Calculated properties

tin interstitial in amorphous Ta36Si14N50, initial guess: largest voids, structure relaxed, mean across sites / r²SCAN (remark: this method missed its lab check; a learned potential made the glass; other atoms move most in some hops; the glass settled further at some sites; an estimate, as the glass settled further at some sites; single hops understate the barrier to diffusion) / solution energy at the easiest hop's saddle (against bulk Sn) 4.44 eV
4H-SiC (P63mc), Ti on Si's site next to interstitial N, 4H polytype, charge 0, spin 1/2, on the quasi-cubic site of Si, about Cs symmetry, nucleus: Si with 1 N at 1.67 Å and 3 C at 1.85 to 1.86 Å, 1.67 Å from the atom with the most spin / DD-PBE0 on HSE06 geometries (remark: the isotropic part lacks core polarization) / isotropic ²⁹Si hyperfine coupling a 18.8 MHz / axial ²⁹Si hyperfine coupling b (A∥ = a + 2b) 0.28 MHz
amorphous InGaZnO4, metal with a share of the trapped electrons at an O vacancy holding one H (charge -1; with two electrons trapped on metals) / r²SCAN ΔSCF (remark: not checked against measurements; a learned potential made the glass; without the cell's charged background, about 0.2 eV higher per unit of positive charge; most sites may ionize in a larger cell; some sites aren't minima in HSE06; some sites include a lasting rearrangement of the glass; most sites are probably less stable than at charge +1) / core-level In 3d binding-energy shift (relative to its element's mean in the defect-free film, mean over 50 sites where that is In) -0.46 eV / core-level In 3d binding-energy shift (relative to its element's mean in the defect-free film, lowest of 50 sites where that is In) -1.19 eV / core-level In 3d binding-energy shift (relative to its element's mean in the defect-free film, highest of 50 sites where that is In) 0.39 eV / core-level In 3d binding-energy shift (relative to its element's mean in the defect-free film, mean over the 14 sites where it's bonded to 3 O) -0.36 eV / core-level In 3d binding-energy shift (relative to its element's mean in the defect-free film, mean over the 22 sites where it's bonded to 4 O) -0.54 eV / core-level In 3d binding-energy shift (relative to its element's mean in the defect-free film, mean over the 4 sites where it's bonded to 4 O and 1 H) -0.52 eV
gaseous Nb(tBu)Cl4, name: (tert-butyl)tetrachloroniobium / r²SCAN-D4//ωB97X-D3(BJ) (remark: not checked against measurements) / vertical ionization energy 9.28 eV / adiabatic ionization energy (the cation is in loosely held pieces) 7.47 eV / vertical electron affinity 2.17 eV / adiabatic electron affinity 2.57 eV / anion vertical detachment energy 2.70 eV
amorphous indium gallium zinc oxide with an atomic ratio of In:Ga:Zn = 1:2:1, O atom (bonded to 1 In and 2 Ga; 2.23 Å from the defect) at interstitial H (charge -1; as a hydroxyl; nearest metals Ga at 2.4 Å, Ga at 2.5 Å, In at 3.1 Å, Ga at 3.3 Å and Ga at 3.3 Å) / r²SCAN (remark: such values missed their lab check; a learned potential made the glass; metals trap two of the electrons, and in HSE06 such forms are almost never as stable as charge +1; includes a lasting rearrangement of the glass) / quadrupole coupling C_Q of ¹⁷O 3.59 MHz / field-gradient asymmetry η 0.61
freestanding (011)-oriented ZrO2 thin film 8 cation layers thick, cut from the ferroelectric orthorhombic Pca2_1 phase, c-axis polarization, NH-for-O substitution on both sides of the slab (3 per side, cell area 38 Å²) / LDA on r²SCAN+rVV10 geometries (remark: not checked against measurements; sensitive to the arrangement of H) / vacuum level at the polarization's positive face minus that at its negative face -0.40 eV
α-quartz silica, Ge–Hf complex (Ge_Si–Hf_Si), charge -1, spin 1/2, about C1 symmetry, nucleus: Ge with 4 O at 1.79 to 1.96 Å, part of the defect and with the most spin / PBEsol on HSE06 geometries (remark: a lower, rearranged state exists) / quadrupole coupling eQVzz/h of ⁷³Ge 33.6 MHz / net spin on the atom (in its Voronoi cell) 0.494 electrons
AlN (F-43m), Be on Al's site at the intrinsic stacking fault on (111), charge -1, relative to its site in the bulk on the polar fault's lower-energy side / PBEsol on rescaled r²SCAN geometries (VASP) (remark: not checked against measurements; uncertain by about 0.02 eV from the potential step across the fault) / site energy (0.3 Å from the fault's middle towards the cation face, in hexagonal stacking) 0.233 eV / site energy (2.2 Å from the fault's middle towards the anion face, in hexagonal stacking) 0.024 eV / site energy (4.7 Å from the fault's middle towards the anion face, in cubic stacking) 0.007 eV
BP:Si (F-43m, [Si] = 2.7×10²¹ cm⁻³, 6.25% of the P sublattice), host at its undoped r2SCAN lattice constants, with an ordered array of neutral impurities / r²SCAN (remark: not checked against measurements) / mean linear lattice strain if the cell were freed 0.144 % / linear lattice strain per dopant density 0.54 Å³ / theoretical change in the band gap from the dopants' lattice strain alone 0.006 eV
amorphous SiOCN with 11 at.% H (Si40O40N18C10H14 model), reaction Si-O + H2S → Si-SH + H-O of one molecule with one Si-O bond, single typical site: bond length 1.62 Å, Si under attack with 3 O and 1 N neighbors, departing O with 2 Si neighbors and a bond angle of 120° / rev-vdW-DF2 on r²SCAN+rVV10 geometries (remark: the same calculation in r2SCAN+rVV10 missed its lab check on reaction energies; the glass is a bond-switching model; the attacked bond doesn't fully break) / reaction energy (from the free gas and the empty glass, negative if favourable) 1.83 eV
the reaction CH3CH(CH3)OH* → CH3CH(CH3)O* + H* on Ru(0001) precovered with 4.9 C2H5 per nm², 1.02 nm² cell / r²SCAN+rVV10//rev-vdW-DF2 (remark: the same calculation in rev-vdW-DF2 missed its lab check on clean surfaces' barriers; the layer has a lower arrangement that the search missed; the search may have missed a lower arrangement of the layer; any barrier to entering the layer is left out) / energy of the transition state relative to the gas-phase reactant -0.12 eV
LaCl3(10-10), reaction La(C2H5)2* + Cl* → La vacancy + LaCl(C2H5)2(g) at a top La atom (originally bonded to 8 Cl), 1.96 nm² cell / rev-vdW-DF2//r²SCAN+rVV10 (remark: not checked against measurements) / desorption energy of the etch product 4.07 eV
monoclinic hafnium oxide (P2_1/c), H–O complex (H_i–O_i), total magnetic moment 1 μB for q = +2 and 0 μB for q = +1, metastable configuration at q = +1 / r²SCAN + one-dimensional multiphonon theory with HSE06 coupling (remark: the pair isn't bound at some charges; one vibration describes it poorly; one charge is only metastable; the host also self-traps holes; from an extrapolated curve; such values missed their lab check badly, and real capture can be far faster) / direct multiphonon capture cross-section at 300 K (hole capture at charge +1) 1.5e-21 cm²
pristine Al(111), band of the Al-Si stretch of Si bonded to Al and three C (mixed with the motion of the slab's own bonds; 2 modes per cell) at the reacting site before the step SiMe3* → SiMe2* + Me* (earlier: SiMe3(NMe2) dissociates at its bond to NMe2), 1.1 nm² per periodic cell / r²SCAN+rVV10 (remark: such values missed their lab check in r2SCAN+rVV10) / harmonic wavenumber of the band's lowest mode 352 cm-1 / harmonic wavenumber of the band's highest mode 380 cm-1
indium-doped wurtzite GaN (16.7% of cation sites), film orientation (0001), +3% biaxial strain, single quasi-random Ga40In8N48 supercell, lowest unconstrained path located for switching 48 formula units / LDA (remark: not checked against measurements) / switching barrier 100.6 meV per formula unit
alpha-quartz GeO2 (P3121), interstitial As, in the lowest form on its migration path / r²SCAN (remark: a rival form or path lies close; not checked against measurements) / lowest principal value of the elastic dipole (positive if it expands the crystal) (charge -1, Fermi level at the valence band top) 5.5 eV / middle principal value of the elastic dipole (positive if it expands the crystal) (charge -1, Fermi level at the valence band top) 7.9 eV / highest principal value of the elastic dipole (positive if it expands the crystal) (charge -1, Fermi level at the valence band top) 14.1 eV
hydroxylated α-Al2O3(0001) surface with 15.3 bridging OH groups per nm², N atom (in C4H13AlNO; bonded to 3 C and Al) of the adsorbed product of the step O-AlH2(NEtMe2)* + H2O → O-AlH(OH)(NEtMe2)* + H2 (earlier: AlH3(NEtMe2) binds at O-H and loses H as H2), surface coverage 0.73 nm⁻² / HSE06 ΔSCF on r²SCAN+rVV10 geometries (remark: not checked against measurements; the product may have lower forms) / core-level N 1s binding-energy shift (relative to N bonded to 3 C and Al in gaseous AlH3(NEtMe2)) -2.18 eV
silicon-I, Ga–Se complex (Ga_Si–Se_Si), charge 0, spin 1/2, about C3v symmetry, nucleus: Si with 4 Si at 2.36 Å, 4.49 Å from the atom with the most spin, mean of 3 alike / DD-PBE0 on HSE06 geometries (remark: probably depends on the cell's size; the isotropic part lacks core polarization) / isotropic ²⁹Si hyperfine coupling a -10.8 MHz / axial ²⁹Si hyperfine coupling b (A∥ = a + 2b) 0.06 MHz
decomposition (CH3)2NNH2* → N(CH3)2* + NH2* at 1.9 (EtCp) nm⁻² precoverage on Rh(111), slab cell with a surface area of 1.57 nm² / optB88-vdW//rev-vdW-DF2 (remark: the same calculation in rev-vdW-DF2 missed its lab check on clean surfaces' barriers; the clean surface's cell may differ in width) / energy of the transition state less that on the clean surface, both relative to the gas 0.40 eV
beta-Ga2O3 (C2/m), Mo on Ga's site, charge 0, spin 3/2, on the Ga site with 6 O at a mean 2.00 Å, about Cs symmetry, nucleus: Ga with 4 O at 1.82 to 1.86 Å, 3.37 Å from the atom with the most spin, mean of 2 alike / PBEsol on HSE06 geometries (remark: the isotropic part lacks core polarization) / isotropic ⁶⁹Ga hyperfine coupling a 32.0 MHz / axial ⁶⁹Ga hyperfine coupling b (A∥ = a + 2b) 0.95 MHz
amorphous In-Zn oxide (In:Zn = 2:1), O atom (bonded to 4 In; 3.49 Å from the defect) at an O vacancy (charge 0; the missing O was bonded to 3 In and 1 Zn; nearest metals In at 1.6 Å, Zn at 1.8 Å, In at 2.0 Å, In at 2.9 Å and In at 3.7 Å) / LAK on r²SCAN geometries (remark: such values missed their lab check; a learned potential made the glass; includes a lasting rearrangement of the glass) / quadrupole coupling C_Q of ¹⁷O -3.41 MHz
Zn vacancy with added H near the interface of amorphous Al2O3 on ZnO(11-20), at a depth of 2.3 Å in the ZnO from interface 1 / TASK (remark: one site in one model; the same calculation in HSE06 missed its lab check) / transition level above valence band of ZnO (0/-1) 0.09 eV
gas-phase oxygen transfer Rh(acac)(cod) + N2O → RhO(acac)(cod) + N2, acac: acetylacetonate, cod: 1,5-cyclooctadiene / PBE0-D3(BJ)//ωB97X-D3(BJ) (remark: the same calculation in ωB97M-V missed its lab check on activation energies; spin-contaminated; a far lower saddle may exist) / activation enthalpy at 298 K (from separated reactants, singlet path) 175.6 kJ/mol
substitutional N on an O site near the amorphous Al2O3/amorphous InGaZnO4 interface, a-Al2O3 side, 2.6 Å from interface 2, site with 2 Al nearest neighbors / r²SCAN (remark: one site in one model; a metastable level in HSE06; the glass itself may hold the carrier; not converged with the cell's size; its depth differs with its charge; the same calculation in HSE06 missed its lab check) / transition level above valence band of amorphous InGaZnO4 (+2/+1) 0.44 eV